Calculated properties

| formula | space group | theory | remark | formation energy per atom [eV/atom] |
|---|---|---|---|---|
| tetragonal BeCdPb₂As₄ | I-4, No. 82 | r2SCAN | - | -0.1 |
| monoclinic HgAlInSe₂Te₂ | C2, No. 5 | HSE06 | - | -0.6 |
| Cs2Cu2HfTe4 | C222 | AM05 | doubtful: it includes the strain energy of another functional's geometry | -0.6 |
| CaRuN3 | Cmcm | OFR2 | doubtful: it includes the strain energy of another functional's geometry | -0.3 |
| orthorhombic Hf₂Pd₂SiGe₃ | Amm2, No. 38 | HSE06 | - | -0.5 |
| BaVMnP2 | F222 | MACE-MPA-0 (machine-learned potential) | not the ground state | -0.8 |
| CaLaPd2Si4 | Amm2 | r2SCAN+rVV10 | - | -0.8 |
| tetragonal Eu₂Au₄GaGe₃ | P-4m2, No. 115 | MS-B86bl | doubtful: it includes the strain energy of another functional's geometry | -0.7 |
| Sc2CoAlO6 | R3 | r2SCAN | - | -3.0 |
| monoclinic C₄H₆N₂Te₃ | P2₁/c, No. 14 | rVV10 | - | 0.2 |
| MnRuGe | P63/mmc | PBEsol | - | -0.1 |
| trigonal In₂TiF₆ | P-3m1, No. 164 | PBEsol | - | -2.6 |
| rhombohedral Ga₄Al₃PAs₆ | R3m, No. 160 | SCAN | doubtful: it includes the strain energy of another functional's geometry | -0.5 |
| cubic ScPt₇ | Fm-3m, No. 225 | r2SCAN | - | -0.6 |
| trigonal GaGeSb | P-3m1, No. 164 | r2SCAN | - | -0.1 |
| hexagonal Nb₄Zn₃ | P6/mmm, No. 191 | r2SCAN | - | -0.2 |